Simulation summary

Crystal & Symmetry & System & Theory & Remark & Result \\
\hline
Ge$_{2}$SSeSn$_{2}$Te$_{2}$ & Pm & -1.5% (001) biaxial strain & rev-vdW-DF2 & doubtful & strain-induced change in total energy 3.260 meV per atom \\
vanadium(IV) telluride & - & freestanding sheet & revPBE & - & net spin moment 0.28 Bohr magnetons per atom \\